Simulation summary

Task: estimate the r²SCAN result for the Pd₂ZnSi(101) surface [P2₁].
Answer: γ_surf 1.26 J/m^2

Task: estimate the derived from HSE06, and from the study of self-trapping (r²SCAN, with the carrier's self-interaction removed) result for W₃TeO₁₂ [P1].
Answer: computed band gap Eg less the depth of the STH state 1.82 eV